Relaxed structures from a DFT study of the reaction GeH3SiH3(g) → GeH2SiH3* + H* (dissociative adsorption) at neighbouring atoms of two dimers in one row (bare Si and bare Si) on clean Si(001)-2×1

They can include metastable forms, forms that only their symmetry keeps from distorting, and reference structures, such as a clean host or a free molecule. Many lattices were held, and may come from another functional. Learned potentials proposed many of the starting structures, and made any amorphous part.

A slab (1 Ge, 38 H and 113 Si atoms), relaxed in r2SCAN+rVV10 with the first 64 atoms held:
152
Lattice="15.3748 0 0 0 15.3748 0 0 0 27.5" pbc="T T F"
H 1.922 0.789 6
H 5.766 0.789 6
H 9.609 0.789 6
H 13.453 0.789 6
H 1.922 3.055 6
H 5.766 3.055 6
H 9.609 3.055 6
H 13.453 3.055 6
H 1.922 4.633 6
H 5.766 4.633 6
H 9.609 4.633 6
H 13.453 4.633 6
H 1.922 6.899 6
H 5.766 6.899 6
H 9.609 6.899 6
H 13.453 6.899 6
H 1.922 8.476 6
H 5.766 8.476 6
H 9.609 8.476 6
H 13.453 8.476 6
H 1.922 10.742 6
H 5.766 10.742 6
H 9.609 10.742 6
H 13.453 10.742 6
H 1.922 12.32 6
H 5.766 12.32 6
H 9.609 12.32 6
H 13.453 12.32 6
H 1.922 14.586 6
H 5.766 14.586 6
H 9.609 14.586 6
H 13.453 14.586 6
Si 1.922 1.922 6.968
Si 5.766 1.922 6.968
Si 9.609 1.922 6.968
Si 13.453 1.922 6.968
Si 1.922 5.766 6.968
Si 5.766 5.766 6.968
Si 9.609 5.766 6.968
Si 13.453 5.766 6.968
Si 1.922 9.609 6.968
Si 5.766 9.609 6.968
Si 9.609 9.609 6.968
Si 13.453 9.609 6.968
Si 1.922 13.453 6.968
Si 5.766 13.453 6.968
Si 9.609 13.453 6.968
Si 13.453 13.453 6.968
Si 0 1.922 8.327
Si 3.844 1.922 8.327
Si 7.687 1.922 8.327
Si 11.531 1.922 8.327
Si 0 5.766 8.327
Si 3.844 5.766 8.327
Si 7.687 5.766 8.327
Si 11.531 5.766 8.327
Si 0 9.609 8.327
Si 3.844 9.609 8.327
Si 7.687 9.609 8.327
Si 11.531 9.609 8.327
Si 0 13.453 8.327
Si 3.844 13.453 8.327
Si 7.687 13.453 8.327
Si 11.531 13.453 8.327
Si 3.861 -0.001 9.686
Si 7.625 -0.001 9.683
Si 11.543 -0.001 9.686
Si 15.31 0.001 9.679
Si 3.906 3.844 9.679
Si 7.669 3.845 9.683
Si 11.59 3.845 9.683
Si 15.355 3.845 9.684
Si 3.859 7.687 9.683
Si 7.627 7.688 9.682
Si 11.55 7.685 9.68
Si 15.311 7.687 9.679
Si 3.91 11.533 9.678
Si 7.675 11.53 9.686
Si 11.595 11.532 9.68
Si 15.36 11.531 9.684
Si 1.889 -0.001 10.937
Si 1.951 3.844 10.936
Si 9.635 3.845 10.943
Si 1.89 7.688 10.936
Si 9.586 7.684 10.935
Si 1.956 11.532 10.934
Si 9.645 11.531 10.942
Si 9.576 15.367 10.947
Si 13.424 0.002 11.135
Si 5.792 3.843 11.136
Si 13.477 3.847 11.14
Si 5.736 7.688 11.134
Si 13.426 7.69 11.135
Si 5.794 11.535 11.135
Si 13.482 11.534 11.137
Si 5.739 15.371 11.143
Si 1.917 1.922 12.261
Si 9.604 1.921 12.264
Si 1.917 5.766 12.261
Si 9.603 5.769 12.269
Si 1.925 9.611 12.261
Si 9.619 9.601 12.254
Si 9.603 13.446 12.275
Si 1.922 13.452 12.263
Si 5.765 1.922 12.544
Si 13.449 1.923 12.544
Si 5.761 5.765 12.539
Si 13.448 5.772 12.545
Si 5.766 9.613 12.535
Si 13.451 9.611 12.542
Si 13.451 13.458 12.541
Si 5.77 13.45 12.554
Si 7.809 9.506 13.746
Si 0.101 1.817 13.798
Si 7.79 1.817 13.799
Si 3.735 2.029 13.792
Si 11.421 2.032 13.794
Si 3.734 5.658 13.793
Si 11.419 5.687 13.8
Si 0.1 5.872 13.798
Si 7.779 5.879 13.799
Si 0.105 9.508 13.791
Si 3.742 9.719 13.794
Si 11.431 9.733 13.805
Si 3.739 13.342 13.797
Si 11.427 13.356 13.794
Si 7.803 13.543 13.802
Si 0.104 13.56 13.796
Si 10.536 0.002 14.523
Si 0.987 3.844 14.531
Si 8.664 3.852 14.534
Si 2.858 7.69 14.526
Si 10.531 7.716 14.536
Si 0.991 11.534 14.529
Si 2.856 15.373 14.525
Si 8.584 11.51 14.697
Si 0.634 0.001 15.249
Si 10.892 3.856 15.235
Si 0.632 7.691 15.244
Si 8.283 7.711 15.24
Si 8.316 15.371 15.245
Si 3.214 3.843 15.25
Si 3.218 11.53 15.26
Si 10.919 11.55 15.266
H 7.765 11.257 16.195
H 10.62 9.195 17.036
Ge 8.197 11.237 17.768
H 8.532 12.706 18.002
Si 9.939 9.695 18.248
H 6.823 10.904 18.354
H 9.309 8.572 18.984
H 10.888 10.417 19.128

A slab (1 Ge, 38 H and 113 Si atoms), relaxed in r2SCAN+rVV10 with the first 64 atoms held:
152
Lattice="15.3748 0 0 0 15.3748 0 0 0 27.5" pbc="T T F"
H 1.922 0.789 6
H 5.766 0.789 6
H 9.609 0.789 6
H 13.453 0.789 6
H 1.922 3.055 6
H 5.766 3.055 6
H 9.609 3.055 6
H 13.453 3.055 6
H 1.922 4.633 6
H 5.766 4.633 6
H 9.609 4.633 6
H 13.453 4.633 6
H 1.922 6.899 6
H 5.766 6.899 6
H 9.609 6.899 6
H 13.453 6.899 6
H 1.922 8.476 6
H 5.766 8.476 6
H 9.609 8.476 6
H 13.453 8.476 6
H 1.922 10.742 6
H 5.766 10.742 6
H 9.609 10.742 6
H 13.453 10.742 6
H 1.922 12.32 6
H 5.766 12.32 6
H 9.609 12.32 6
H 13.453 12.32 6
H 1.922 14.586 6
H 5.766 14.586 6
H 9.609 14.586 6
H 13.453 14.586 6
Si 1.922 1.922 6.968
Si 5.766 1.922 6.968
Si 9.609 1.922 6.968
Si 13.453 1.922 6.968
Si 1.922 5.766 6.968
Si 5.766 5.766 6.968
Si 9.609 5.766 6.968
Si 13.453 5.766 6.968
Si 1.922 9.609 6.968
Si 5.766 9.609 6.968
Si 9.609 9.609 6.968
Si 13.453 9.609 6.968
Si 1.922 13.453 6.968
Si 5.766 13.453 6.968
Si 9.609 13.453 6.968
Si 13.453 13.453 6.968
Si 0 1.922 8.327
Si 3.844 1.922 8.327
Si 7.687 1.922 8.327
Si 11.531 1.922 8.327
Si 0 5.766 8.327
Si 3.844 5.766 8.327
Si 7.687 5.766 8.327
Si 11.531 5.766 8.327
Si 0 9.609 8.327
Si 3.844 9.609 8.327
Si 7.687 9.609 8.327
Si 11.531 9.609 8.327
Si 0 13.453 8.327
Si 3.844 13.453 8.327
Si 7.687 13.453 8.327
Si 11.531 13.453 8.327
Si 3.864 -0.001 9.689
Si 7.63 -0.001 9.688
Si 11.542 0.001 9.69
Si 15.308 -0.001 9.683
Si 3.902 3.841 9.673
Si 7.668 3.845 9.68
Si 11.59 3.845 9.681
Si 15.357 3.842 9.679
Si 3.86 7.688 9.681
Si 7.63 7.688 9.679
Si 11.553 7.687 9.679
Si 15.312 7.687 9.678
Si 3.907 11.534 9.676
Si 7.677 11.531 9.689
Si 11.591 11.53 9.684
Si 15.361 11.533 9.683
Si 1.95 3.84 10.932
Si 9.632 3.847 10.941
Si 1.891 7.689 10.934
Si 9.588 7.709 10.933
Si 1.956 11.535 10.936
Si 1.89 15.372 10.937
Si 9.644 11.541 10.956
Si 9.58 15.364 10.961
Si 5.785 3.829 11.123
Si 13.482 3.833 11.133
Si 5.741 7.694 11.131
Si 13.428 7.689 11.135
Si 5.788 11.544 11.13
Si 13.484 11.539 11.133
Si 5.743 15.363 11.147
Si 13.42 15.367 11.143
Si 9.626 5.786 12.242
Si 1.92 1.921 12.259
Si 9.61 1.93 12.271
Si 1.92 5.764 12.253
Si 1.921 9.611 12.258
Si 9.609 9.609 12.271
Si 1.926 13.453 12.269
Si 9.603 13.453 12.299
Si 5.763 1.918 12.544
Si 13.448 1.916 12.548
Si 5.733 5.754 12.509
Si 13.466 5.756 12.528
Si 5.756 9.621 12.528
Si 13.455 9.617 12.531
Si 5.79 13.447 12.566
Si 13.438 13.449 12.558
Si 7.766 5.773 13.727
Si 0.104 1.811 13.797
Si 7.783 1.788 13.808
Si 3.734 2.025 13.792
Si 11.419 2.003 13.801
Si 11.436 5.64 13.765
Si 3.728 5.65 13.792
Si 0.109 5.865 13.79
Si 0.103 9.509 13.787
Si 3.737 9.722 13.792
Si 7.788 9.673 13.752
Si 11.433 9.77 13.775
Si 3.751 13.341 13.799
Si 11.423 13.307 13.835
Si 7.825 13.474 13.812
Si 0.101 13.557 13.796
Si 0.991 3.837 14.527
Si 8.701 3.793 14.527
Si 2.858 7.689 14.518
Si 0.989 11.534 14.531
Si 10.535 15.338 14.531
Si 2.861 15.367 14.527
Si 10.769 7.709 14.621
Si 8.396 7.709 14.897
Si 8.472 11.543 15.014
Si 10.919 3.841 15.242
Si 0.633 7.688 15.235
Si 8.313 15.336 15.215
Si 0.638 15.371 15.248
Si 3.216 3.838 15.256
Si 3.214 11.529 15.256
Si 10.9 11.507 15.315
H 7.798 11.511 16.348
H 11.228 7.768 16.382
Ge 8.233 7.682 17.274
H 7.49 6.471 17.836
Si 10.545 7.548 17.79
H 7.639 8.965 17.848
H 11.031 6.206 18.18
H 11.154 8.61 18.623

A slab (1 Ge, 38 H and 113 Si atoms), relaxed in r2SCAN+rVV10 with the first 64 atoms held:
152
Lattice="15.3748 0 0 0 15.3748 0 0 0 27.5" pbc="T T F"
H 1.922 0.789 6
H 5.766 0.789 6
H 9.609 0.789 6
H 13.453 0.789 6
H 1.922 3.055 6
H 5.766 3.055 6
H 9.609 3.055 6
H 13.453 3.055 6
H 1.922 4.633 6
H 5.766 4.633 6
H 9.609 4.633 6
H 13.453 4.633 6
H 1.922 6.899 6
H 5.766 6.899 6
H 9.609 6.899 6
H 13.453 6.899 6
H 1.922 8.476 6
H 5.766 8.476 6
H 9.609 8.476 6
H 13.453 8.476 6
H 1.922 10.742 6
H 5.766 10.742 6
H 9.609 10.742 6
H 13.453 10.742 6
H 1.922 12.32 6
H 5.766 12.32 6
H 9.609 12.32 6
H 13.453 12.32 6
H 1.922 14.586 6
H 5.766 14.586 6
H 9.609 14.586 6
H 13.453 14.586 6
Si 1.922 1.922 6.968
Si 5.766 1.922 6.968
Si 9.609 1.922 6.968
Si 13.453 1.922 6.968
Si 1.922 5.766 6.968
Si 5.766 5.766 6.968
Si 9.609 5.766 6.968
Si 13.453 5.766 6.968
Si 1.922 9.609 6.968
Si 5.766 9.609 6.968
Si 9.609 9.609 6.968
Si 13.453 9.609 6.968
Si 1.922 13.453 6.968
Si 5.766 13.453 6.968
Si 9.609 13.453 6.968
Si 13.453 13.453 6.968
Si 0 1.922 8.327
Si 3.844 1.922 8.327
Si 7.687 1.922 8.327
Si 11.531 1.922 8.327
Si 0 5.766 8.327
Si 3.844 5.766 8.327
Si 7.687 5.766 8.327
Si 11.531 5.766 8.327
Si 0 9.609 8.327
Si 3.844 9.609 8.327
Si 7.687 9.609 8.327
Si 11.531 9.609 8.327
Si 0 13.453 8.327
Si 3.844 13.453 8.327
Si 7.687 13.453 8.327
Si 11.531 13.453 8.327
Si 3.86 0 9.685
Si 7.626 -0.001 9.682
Si 11.544 0.001 9.683
Si 15.307 0.001 9.679
Si 3.91 3.843 9.68
Si 7.673 3.844 9.683
Si 11.593 3.843 9.682
Si 15.358 3.844 9.685
Si 3.861 7.688 9.686
Si 7.627 7.688 9.682
Si 11.547 7.685 9.682
Si 15.31 7.688 9.681
Si 3.909 11.531 9.679
Si 7.674 11.531 9.683
Si 11.596 11.531 9.678
Si 15.356 11.53 9.682
Si 1.887 0.001 10.934
Si 1.955 3.843 10.936
Si 9.638 3.843 10.941
Si 1.89 7.688 10.938
Si 9.583 7.687 10.94
Si 1.952 11.527 10.93
Si 9.643 11.531 10.934
Si 9.58 15.372 10.944
Si 5.739 -0.001 11.14
Si 13.421 0.001 11.136
Si 5.796 3.844 11.138
Si 13.48 3.844 11.139
Si 5.74 7.69 11.141
Si 13.422 7.687 11.137
Si 5.794 11.531 11.135
Si 13.48 11.53 11.136
Si 1.921 1.92 12.263
Si 9.607 1.921 12.266
Si 1.922 5.765 12.262
Si 9.608 5.764 12.265
Si 1.921 9.612 12.264
Si 9.613 9.609 12.255
Si 1.912 13.448 12.251
Si 9.607 13.45 12.262
Si 5.768 1.922 12.546
Si 13.448 1.922 12.546
Si 5.769 5.766 12.545
Si 13.448 5.766 12.546
Si 5.774 9.614 12.547
Si 13.44 9.609 12.543
Si 5.769 13.45 12.544
Si 13.438 13.454 12.539
Si 0.103 1.815 13.797
Si 7.792 1.814 13.803
Si 3.74 2.032 13.798
Si 11.422 2.027 13.8
Si 3.74 5.661 13.794
Si 11.42 5.666 13.801
Si 0.104 5.868 13.795
Si 7.793 5.875 13.802
Si 0.096 9.499 13.791
Si 7.819 9.523 13.771
Si 3.742 9.719 13.796
Si 11.417 9.732 13.802
Si 11.419 13.329 13.801
Si 3.729 13.352 13.775
Si 7.808 13.537 13.78
Si 0.094 13.561 13.784
Si 2.851 0.003 14.522
Si 0.992 3.842 14.53
Si 8.675 3.844 14.535
Si 2.856 7.69 14.527
Si 10.537 7.702 14.521
Si 0.963 11.532 14.522
Si 10.547 15.363 14.518
Si 8.61 11.529 14.708
Si 0.632 7.686 15.246
Si 8.313 7.707 15.235
Si 3.191 11.543 15.232
Si 0.627 15.37 15.248
Si 8.325 15.356 15.231
Si 3.218 3.847 15.255
Si 10.899 3.846 15.251
Si 10.942 11.532 15.309
H 5.928 10.28 16.29
H 8.012 11.613 16.347
H 5.306 14.057 16.32
Ge 6.652 11.282 17.177
Si 5.612 13.373 17.597
H 7.246 10.581 18.398
H 4.376 13.098 18.366
H 6.558 14.171 18.409

A slab (1 Ge, 38 H and 113 Si atoms), relaxed in r2SCAN+rVV10 with the first 64 atoms held:
152
Lattice="15.3748 0 0 0 15.3748 0 0 0 27.5" pbc="T T F"
H 1.922 0.789 6
H 5.766 0.789 6
H 9.609 0.789 6
H 13.453 0.789 6
H 1.922 3.055 6
H 5.766 3.055 6
H 9.609 3.055 6
H 13.453 3.055 6
H 1.922 4.633 6
H 5.766 4.633 6
H 9.609 4.633 6
H 13.453 4.633 6
H 1.922 6.899 6
H 5.766 6.899 6
H 9.609 6.899 6
H 13.453 6.899 6
H 1.922 8.476 6
H 5.766 8.476 6
H 9.609 8.476 6
H 13.453 8.476 6
H 1.922 10.742 6
H 5.766 10.742 6
H 9.609 10.742 6
H 13.453 10.742 6
H 1.922 12.32 6
H 5.766 12.32 6
H 9.609 12.32 6
H 13.453 12.32 6
H 1.922 14.586 6
H 5.766 14.586 6
H 9.609 14.586 6
H 13.453 14.586 6
Si 1.922 1.922 6.968
Si 5.766 1.922 6.968
Si 9.609 1.922 6.968
Si 13.453 1.922 6.968
Si 1.922 5.766 6.968
Si 5.766 5.766 6.968
Si 9.609 5.766 6.968
Si 13.453 5.766 6.968
Si 1.922 9.609 6.968
Si 5.766 9.609 6.968
Si 9.609 9.609 6.968
Si 13.453 9.609 6.968
Si 1.922 13.453 6.968
Si 5.766 13.453 6.968
Si 9.609 13.453 6.968
Si 13.453 13.453 6.968
Si 0 1.922 8.327
Si 3.844 1.922 8.327
Si 7.687 1.922 8.327
Si 11.531 1.922 8.327
Si 0 5.766 8.327
Si 3.844 5.766 8.327
Si 7.687 5.766 8.327
Si 11.531 5.766 8.327
Si 0 9.609 8.327
Si 3.844 9.609 8.327
Si 7.687 9.609 8.327
Si 11.531 9.609 8.327
Si 0 13.453 8.327
Si 3.844 13.453 8.327
Si 7.687 13.453 8.327
Si 11.531 13.453 8.327
Si 3.86 0 9.684
Si 7.626 -0.001 9.682
Si 11.549 0.002 9.682
Si 15.309 0 9.681
Si 3.908 3.844 9.679
Si 7.672 3.844 9.683
Si 11.593 3.844 9.681
Si 15.357 3.844 9.684
Si 3.858 7.687 9.684
Si 7.625 7.688 9.682
Si 11.545 7.687 9.685
Si 15.308 7.688 9.681
Si 3.908 11.531 9.678
Si 7.674 11.531 9.684
Si 11.597 11.53 9.678
Si 15.358 11.531 9.684
Si 1.89 -0.001 10.938
Si 9.584 0.001 10.937
Si 1.953 3.844 10.935
Si 9.638 3.846 10.94
Si 1.888 7.688 10.937
Si 9.579 7.69 10.943
Si 1.955 11.531 10.935
Si 9.645 11.531 10.935
Si 13.423 -0.001 11.14
Si 5.794 3.845 11.135
Si 13.479 3.844 11.14
Si 5.736 7.687 11.137
Si 13.421 7.688 11.14
Si 5.793 11.53 11.134
Si 13.481 11.531 11.139
Si 5.737 15.373 11.137
Si 1.92 1.923 12.26
Si 9.607 1.922 12.263
Si 1.92 5.765 12.262
Si 9.606 5.766 12.266
Si 1.919 9.611 12.263
Si 9.609 9.612 12.262
Si 1.922 13.451 12.263
Si 9.614 13.456 12.253
Si 5.762 1.923 12.54
Si 13.448 1.922 12.546
Si 5.765 5.765 12.543
Si 13.447 5.766 12.547
Si 5.766 9.61 12.542
Si 13.441 9.61 12.547
Si 5.768 13.449 12.541
Si 13.443 13.451 12.546
Si 0.104 1.817 13.796
Si 7.786 1.817 13.792
Si 3.736 2.029 13.793
Si 11.42 2.026 13.799
Si 3.738 5.657 13.795
Si 11.419 5.665 13.801
Si 0.103 5.868 13.797
Si 7.788 5.874 13.8
Si 0.099 9.501 13.795
Si 7.803 9.515 13.772
Si 3.738 9.714 13.794
Si 11.416 9.732 13.805
Si 3.742 13.344 13.796
Si 11.418 13.33 13.804
Si 7.813 13.539 13.757
Si 0.101 13.555 13.793
Si 2.856 -0.002 14.526
Si 0.995 3.842 14.53
Si 8.668 3.845 14.533
Si 2.853 7.686 14.527
Si 10.535 7.701 14.522
Si 0.983 11.527 14.531
Si 10.542 15.364 14.517
Si 8.594 11.529 14.694
Si 0.629 7.685 15.249
Si 8.31 7.703 15.235
Si 0.632 15.372 15.244
Si 8.31 15.36 15.218
Si 3.221 3.843 15.256
Si 10.892 3.845 15.251
Si 3.211 11.528 15.251
Si 10.919 11.531 15.303
H 7.851 11.394 16.258
H 6.001 13.012 16.528
Ge 7.033 12.264 17.361
H 9.89 13.615 17.761
H 6.371 11.103 18.101
Si 8.656 13.507 18.567
H 8.074 14.832 18.873
H 8.922 12.756 19.818

A slab (1 Ge, 38 H and 113 Si atoms), relaxed in r2SCAN+rVV10 with the first 64 atoms held:
152
Lattice="15.3748 0 0 0 15.3748 0 0 0 27.5" pbc="T T F"
H 1.922 0.789 6
H 5.766 0.789 6
H 9.609 0.789 6
H 13.453 0.789 6
H 1.922 3.055 6
H 5.766 3.055 6
H 9.609 3.055 6
H 13.453 3.055 6
H 1.922 4.633 6
H 5.766 4.633 6
H 9.609 4.633 6
H 13.453 4.633 6
H 1.922 6.899 6
H 5.766 6.899 6
H 9.609 6.899 6
H 13.453 6.899 6
H 1.922 8.476 6
H 5.766 8.476 6
H 9.609 8.476 6
H 13.453 8.476 6
H 1.922 10.742 6
H 5.766 10.742 6
H 9.609 10.742 6
H 13.453 10.742 6
H 1.922 12.32 6
H 5.766 12.32 6
H 9.609 12.32 6
H 13.453 12.32 6
H 1.922 14.586 6
H 5.766 14.586 6
H 9.609 14.586 6
H 13.453 14.586 6
Si 1.922 1.922 6.968
Si 5.766 1.922 6.968
Si 9.609 1.922 6.968
Si 13.453 1.922 6.968
Si 1.922 5.766 6.968
Si 5.766 5.766 6.968
Si 9.609 5.766 6.968
Si 13.453 5.766 6.968
Si 1.922 9.609 6.968
Si 5.766 9.609 6.968
Si 9.609 9.609 6.968
Si 13.453 9.609 6.968
Si 1.922 13.453 6.968
Si 5.766 13.453 6.968
Si 9.609 13.453 6.968
Si 13.453 13.453 6.968
Si 0 1.922 8.327
Si 3.844 1.922 8.327
Si 7.687 1.922 8.327
Si 11.531 1.922 8.327
Si 0 5.766 8.327
Si 3.844 5.766 8.327
Si 7.687 5.766 8.327
Si 11.531 5.766 8.327
Si 0 9.609 8.327
Si 3.844 9.609 8.327
Si 7.687 9.609 8.327
Si 11.531 9.609 8.327
Si 0 13.453 8.327
Si 3.844 13.453 8.327
Si 7.687 13.453 8.327
Si 11.531 13.453 8.327
Si 3.859 0 9.683
Si 7.623 0 9.68
Si 11.546 0 9.685
Si 15.312 0 9.682
Si 3.907 3.844 9.682
Si 7.672 3.843 9.685
Si 11.598 3.842 9.678
Si 15.364 3.844 9.686
Si 3.858 7.687 9.683
Si 7.622 7.687 9.679
Si 11.545 7.687 9.684
Si 15.307 7.686 9.679
Si 3.905 11.531 9.681
Si 7.671 11.532 9.683
Si 11.595 11.531 9.679
Si 15.356 11.533 9.681
Si 1.893 0.003 10.94
Si 9.576 -0.001 10.939
Si 9.645 3.842 10.933
Si 1.957 3.851 10.947
Si 1.886 7.687 10.933
Si 9.575 7.686 10.936
Si 1.947 11.536 10.935
Si 9.641 11.53 10.935
Si 5.737 0 11.137
Si 13.426 -0.001 11.14
Si 5.794 3.846 11.141
Si 13.484 3.842 11.137
Si 5.737 7.685 11.136
Si 13.422 7.686 11.138
Si 5.794 11.53 11.137
Si 13.482 11.53 11.137
Si 1.912 9.615 12.246
Si 1.927 1.924 12.266
Si 9.615 1.923 12.261
Si 1.93 5.774 12.271
Si 9.614 5.763 12.26
Si 9.609 9.608 12.263
Si 1.925 13.455 12.264
Si 9.614 13.45 12.263
Si 5.767 1.922 12.546
Si 13.459 1.921 12.547
Si 13.461 5.762 12.542
Si 5.764 9.606 12.541
Si 13.459 9.609 12.542
Si 5.768 13.452 12.543
Si 13.457 13.451 12.546
Si 5.763 5.768 12.55
Si 0.113 1.816 13.8
Si 7.797 1.812 13.796
Si 3.742 2.03 13.802
Si 11.43 2.029 13.797
Si 3.73 5.677 13.799
Si 11.433 5.653 13.793
Si 0.111 5.879 13.796
Si 7.796 5.867 13.791
Si 0.109 9.483 13.797
Si 7.79 9.496 13.798
Si 3.715 9.702 13.75
Si 11.43 9.716 13.792
Si 3.744 13.347 13.798
Si 11.43 13.344 13.799
Si 0.111 13.552 13.799
Si 7.796 13.556 13.796
Si 2.859 0 14.534
Si 10.548 -0.001 14.528
Si 8.683 3.84 14.527
Si 0.996 3.851 14.522
Si 10.553 7.684 14.519
Si 0.988 11.514 14.518
Si 8.675 11.526 14.53
Si 2.918 7.699 14.687
Si 3.216 3.853 15.245
Si 8.33 7.679 15.245
Si 3.217 11.51 15.221
Si 10.906 3.843 15.257
Si 0.596 7.679 15.292
Si 10.899 11.527 15.253
Si 0.633 15.371 15.25
Si 8.321 15.372 15.251
H 3.827 7.835 16.212
H 6.681 8.915 17.587
Si 3.531 8.236 17.69
H 2.308 9.061 17.679
H 5.255 10.881 18.186
H 3.29 6.923 18.33
Ge 5.479 9.39 18.396
H 5.706 9.096 19.876

A slab (1 Ge, 38 H and 113 Si atoms), relaxed in r2SCAN+rVV10 with the first 64 atoms held:
152
Lattice="15.3748 0 0 0 15.3748 0 0 0 27.5" pbc="T T F"
H 1.922 0.789 6
H 5.766 0.789 6
H 9.609 0.789 6
H 13.453 0.789 6
H 1.922 3.055 6
H 5.766 3.055 6
H 9.609 3.055 6
H 13.453 3.055 6
H 1.922 4.633 6
H 5.766 4.633 6
H 9.609 4.633 6
H 13.453 4.633 6
H 1.922 6.899 6
H 5.766 6.899 6
H 9.609 6.899 6
H 13.453 6.899 6
H 1.922 8.476 6
H 5.766 8.476 6
H 9.609 8.476 6
H 13.453 8.476 6
H 1.922 10.742 6
H 5.766 10.742 6
H 9.609 10.742 6
H 13.453 10.742 6
H 1.922 12.32 6
H 5.766 12.32 6
H 9.609 12.32 6
H 13.453 12.32 6
H 1.922 14.586 6
H 5.766 14.586 6
H 9.609 14.586 6
H 13.453 14.586 6
Si 1.922 1.922 6.968
Si 5.766 1.922 6.968
Si 9.609 1.922 6.968
Si 13.453 1.922 6.968
Si 1.922 5.766 6.968
Si 5.766 5.766 6.968
Si 9.609 5.766 6.968
Si 13.453 5.766 6.968
Si 1.922 9.609 6.968
Si 5.766 9.609 6.968
Si 9.609 9.609 6.968
Si 13.453 9.609 6.968
Si 1.922 13.453 6.968
Si 5.766 13.453 6.968
Si 9.609 13.453 6.968
Si 13.453 13.453 6.968
Si 0 1.922 8.327
Si 3.844 1.922 8.327
Si 7.687 1.922 8.327
Si 11.531 1.922 8.327
Si 0 5.766 8.327
Si 3.844 5.766 8.327
Si 7.687 5.766 8.327
Si 11.531 5.766 8.327
Si 0 9.609 8.327
Si 3.844 9.609 8.327
Si 7.687 9.609 8.327
Si 11.531 9.609 8.327
Si 0 13.453 8.327
Si 3.844 13.453 8.327
Si 7.687 13.453 8.327
Si 11.531 13.453 8.327
Si 3.87 0.002 9.682
Si 7.646 -0.001 9.687
Si 15.33 0.001 9.667
Si 3.886 3.845 9.676
Si 7.65 3.844 9.675
Si 11.568 3.844 9.698
Si 15.338 3.844 9.693
Si 3.877 7.685 9.686
Si 7.663 7.693 9.703
Si 11.572 7.691 9.683
Si 15.332 7.685 9.67
Si 3.882 11.53 9.67
Si 7.652 11.529 9.671
Si 11.579 11.528 9.691
Si 15.34 11.53 9.69
Si 11.569 15.373 9.675
Si 9.616 0.006 10.943
Si 1.935 3.848 10.942
Si 9.596 3.857 10.948
Si 1.905 7.682 10.932
Si 1.934 11.528 10.939
Si 9.607 11.513 10.934
Si 1.901 15.373 10.933
Si 9.637 7.699 10.976
Si 5.754 0.012 11.134
Si 13.454 0.005 11.116
Si 5.769 3.848 11.12
Si 5.761 7.675 11.14
Si 13.459 7.678 11.123
Si 5.767 11.528 11.108
Si 13.456 3.851 11.162
Si 13.462 11.518 11.16
Si 9.615 13.438 12.239
Si 1.914 1.918 12.256
Si 9.602 1.925 12.272
Si 1.922 5.767 12.266
Si 9.592 5.767 12.285
Si 1.92 9.604 12.252
Si 9.608 9.639 12.314
Si 1.92 13.453 12.258
Si 5.76 1.934 12.537
Si 13.453 1.91 12.546
Si 5.778 5.75 12.547
Si 5.749 9.614 12.515
Si 5.731 13.45 12.506
Si 13.476 13.467 12.528
Si 13.459 5.784 12.564
Si 13.487 9.576 12.553
Si 3.726 9.704 13.747
Si 7.759 13.428 13.727
Si 0.106 1.809 13.794
Si 11.421 1.823 13.796
Si 3.733 2.026 13.783
Si 7.774 2.056 13.805
Si 3.736 5.661 13.762
Si 7.807 5.712 13.79
Si 0.123 5.9 13.819
Si 11.416 5.878 13.809
Si 11.474 9.444 13.833
Si 0.138 9.466 13.82
Si 7.762 9.581 13.761
Si 3.732 13.339 13.792
Si 0.115 13.558 13.801
Si 11.443 13.563 13.756
Si 8.682 0.041 14.521
Si 0.978 3.85 14.509
Si 10.53 3.856 14.525
Si 0.993 11.516 14.517
Si 10.742 11.498 14.539
Si 2.861 15.372 14.526
Si 2.987 7.683 14.686
Si 8.394 11.518 14.938
Si 8.389 7.667 14.977
Si 3.199 3.845 15.211
Si 8.307 3.876 15.23
Si 3.222 11.507 15.223
Si 10.901 15.365 15.229
Si 0.639 -0.001 15.255
Si 0.661 7.681 15.339
Si 10.835 7.663 15.281
H 4.058 7.934 16.156
H 8.039 11.578 16.383
H 4.705 5.757 16.963
Ge 7.253 7.801 17.073
Si 4.946 7.198 17.208
H 7.346 9.216 17.658
H 7.845 6.847 18.121
H 4.316 7.613 18.486
